Q: What does GAM give for Ta2NbAsP2 (Cc)?
A: The bulk modulus is 200 GPa.

Task: estimate the HSEsol+SOC result for Ti2NbAl3 (Cmmm).
Answer: volume 15.8 Å³ per atom

Task: estimate the rVV10 result for MgCd5S6 (Cm) (remark: doubtful: it includes the strain energy of another functional's geometry).
Answer: energy of mixing from CdS and MgS in the F-43m structure 1.214 meV/atom

Q: What does r2SCAN meta-GGA give for KHg2AlS4 (I222)?
A: The lowest optical phonon at the zone centre (negative if imaginary) is 36.83 cm⁻¹, the mean electronic relative permittivity is 4.894 and the long-wavelength refractive index (mean over directions) is 2.212.

Q: What does HSE06 hybrid DFT give for Cu3GaS4 (I-42m) (remark: without LO-TO splitting)?
A: The highest zone-center phonon is 342 cm⁻¹.

Q: What does DFT (PBEsol) give for ordered Ga0.5Al0.5N (R-3m)?
A: The volume is 8.9 Å³ per atom.

Task: estimate the r2SCAN+D3(BJ) result for Cu2B2STe2Se (C2).
Answer: electron effective mass 0.35 electron masses

Q: What does r2SCAN meta-GGA give for HgBe3S3Se (R3m) (-2% [11-20] uniaxial strain)?
A: The lattice constant a is 3.641 Å, the lattice constant c is 36.91 Å, the density is 4.799 g/cm³, the mean distance to the nearest neighbour is 2.143 Å, the shortest distance from S to its first shell of neighbours is 2.060 Å and the longest distance from S to its first shell of neighbours is 2.220 Å.

Q: What does r2SCAN meta-GGA give for BeZn3Hg2S5Se (Cm)?
A: The lowest optical phonon at the zone centre (negative if imaginary) is 15.79 cm⁻¹.

Q: What does HSE06 hybrid DFT give for Sr2Mg2SiGe (Pmc21)?
A: The formation energy is -0.51 eV per atom.

Q: What does r2SCAN+D3(BJ)-ATM+SOC give for zeta′-Au5Sn (-0.75% [0001] uniaxial strain)?
A: The density of states within about 0.2 eV of the Fermi level is 0.270 states/eV per atom.

Task: estimate the MACE-MPA-0+D3(BJ) (machine-learned potential) result for Ir3P3I5Cl (P31m).
Answer: volume 25.2 Å³ per atom